Simulation summary

formula & symmetry & system & method & result \\
\hline
AlGa$_{3}$O$_{8}$Zn$_{2}$ & R$\bar{3}$m, no. 166 & +0.75% (0001) biaxial strain & DFT (PBEsol) & cell volume per atom 10 Å3/atom \\
Ge$_{2}$S$_{5}$SbSc & - & 2D slab & DFT (PBE) & calculated smallest direct gap 0.896 eV \\
Cs$_{3}$F$_{12}$RbV$_{2}$ & P$\bar{4}$m2, no. 115 & - & PBE+U & maximum local spin moment 0.980 Bohr magnetons \\
Mg2HfTiO6 & I4/m & - & DFT (PBEsol) & E$_{form}$ -2.9 eV per atom \\
BaZnSe2 & P3m1 & at 0.5 GPa & PET-MAD-S 1.6 (machine-learned potential) & cell volume per atom 33 Å3/atom \\
Ba2HfO4 & I4/mmm & -1% uniaxial strain along [001] & DFT (PBE) & calculated smallest direct gap 3.660 eV \\
S$_{2}$TaTe$_{2}$Ti & - & 2D slab, -1% in-plane biaxial strain & DFT-LDA & work function φ 4.9 eV \\
Cs$_{2}$Se$_{2}$Te & Cmc2$_{1}$, no. 36 & +0.8% [010] uniaxial strain & DFT-LDA & hole effective mass (harmonic mean over directions) 1.247 m_e \\
potarite (HgPd) & - & - & PET-OMat-S (machine-learned potential) & Voigt–Reuss–Hill shear modulus 31.78 GPa; modulus of elasticity (Hill average) 87.16 GPa; elastic stiffness c11 148.7 GPa; elastic stiffness c12 88.06 GPa; elastic stiffness c13 101.3 GPa; elastic stiffness c33 136.5 GPa \\
O$_{2}$PbTeTi & P4/mmm, no. 123 & - & SevenNet-l3i5 (machine-learned potential) & bulk elastic modulus 95 GPa \\
SeTeZn$_{2}$ & - & 2D slab & DFT (PBEsol) & E$_{form}$ -0.2 eV per atom \\
Al$_{5}$Ir & R$\bar{3}$c, no. 167 & +1.6% (0001) biaxial strain & DFT (PBEsol) & strain component in the direction normal to (0001) -1.780 % \\